Calculated properties

## FeMn (P-6m2), P-6m2 site ordering, fraction of unlike pairs = 64%
DFT-r2SCAN results
remark: doubtful: the cells may be in different spin or electronic states, so their differences needn't come from the stated change
ΔE relative to the P-3m1 configuration: -469.7 meV per atom

## ZrTaCSn (P3m1), P3m1 site ordering, fraction of unlike pairs = 17%
DFT-PBEsol results
remark: doubtful
ΔE relative to the P-3m1 configuration: 4.379 meV per atom

## ordered RuSi0.5Ge0.5 (P3m1)
DFT-r2SCAN results
ΔE relative to the P-3m1 configuration: 8.547 meV per atom

## LiScTe2 (Pmma)
SCAN+rVV10 results
remark: doubtful: it includes the strain energy of another functional's geometry
ΔE relative to the P-3m1 configuration: 68.09 meV per atom